Ga2Al4P3Sb3 (space group Pmm2, #25) by PET-MAD-S 1.6 (machine-learned potential) (remark: without LO-TO splitting) → highest-frequency Γ mode without LO–TO splitting 407 cm⁻¹
Pb3HgSSe3 (space group Cm) by MACE-MPA-0 (machine-learned potential) (remark: without LO-TO splitting) → highest-frequency Γ mode without LO–TO splitting 216 cm⁻¹